First-principles data

* amorphous InGaZnO4 of low density (5.24 g/cm³), O atom (neighbours Ga at 1.83 Å (which has 4 O), Zn at 1.91 Å (3 O), In at 2.14 Å (6 O)), defect-free, quenched sample 3, 1 eV broadening, energy scale calibrated to ZnO's measured peak: LAK with a full core hole on r²SCAN geometries (remark: not checked against measurements; a learned potential made the glass) peak cross-section of the O K-edge absorption (1st of 3 peaks) 1.07 Mb, peak cross-section of the O K-edge absorption (2nd of 3 peaks) 0.71 Mb, peak cross-section of the O K-edge absorption (3rd of 3 peaks) 0.44 Mb